1. LaYO<sub>3</sub> (lanthanum yttriate) (P2<sub>1</sub>/m, No. 11): GGA-PBE lattice constant a 5.983 Å, lattice constant b 3.785 Å, lattice constant c 6.689 Å, density 6.048 g/cm³, mean distance to the nearest neighbour 2.294 Å, β of the conventional cell 90.89 °
2. Ca<sub>3</sub>Ag<sub>3</sub>PAs<sub>2</sub> (P3, No. 143): GGA-PBEsol lattice constant a 7.037 Å, lattice constant c 4.218 Å
3. ZrTiN2 (P-6m2), Ta substituting for Zr, 11.1% Ta: r²SCAN lattice constant a 3.057 Å, lattice constant c 5.308 Å, mean distance from the doped site to its 6 nearest neighbours 2.194 Å, change in volume per atom -0.729 %
4. ordered BaZr<sub>0.5</sub>Ti<sub>0.5</sub>O<sub>3</sub> (P4/mmm, No. 123): GGA-PBE lattice constant a 5.830 Å, lattice constant c 4.160 Å, density 5.986 g/cm³, mean distance to the nearest neighbour 2.206 Å, mean distance from Ba to its 12 nearest neighbours 2.924 Å